Simulation summary

Formula & System & Theory & Remark & ¹⁷O QCC (C_Q) [MHz] \\
\hline
amorphous InGaZnO4 & O atom (bonded to 2 In and 1 Ga; to 2 In, 1 Ga and 1 Zn without the defect; 2.83 Å from the defect) at an O vacancy (charge 0; the missing O was bonded to 1 In, 1 Ga and 2 Zn; nearest metals In at 1.7 Å, Ga at 1.7 Å, Zn at 2.4 Å, Zn at 2.8 Å and In at 3.6 Å) & HSE06 on r2SCAN geometries & such values missed their lab check; a learned potential made the glass; the sign means little, as η is near 1 & 3.84 \\